First-principles data

Within rev-vdW-DF2, SiH$_3$CH$_3$ on Si-terminated tetragonal WSi$_2$(112) with 6.4 preadsorbed Br atoms per nm² (in-plane cell area 1.24 nm²) (remark: the surface itself rearranges; the layer has a lower arrangement that the search missed) is found to have a C-H bond length within the adsorbate of 1.10 Å, a C-Si bond length within the adsorbate of 1.88 Å and a longest Si-H bond length within the adsorbate of 1.50 Å.